Formula; Space group; Case; Method; Cost of the cheapest exchange of two atoms by a learned potential [eV]; Height of the lowest other order in a small cell by a learned potential [meV per atom]
AlGaPt; F-43m, No. 216; pair: Al Ga; a learned potential; -0.01; -6
Co₂Fe₂CrB₅; P2₁/m, No. 11; pair: Co Fe; a learned potential; 0.09; 1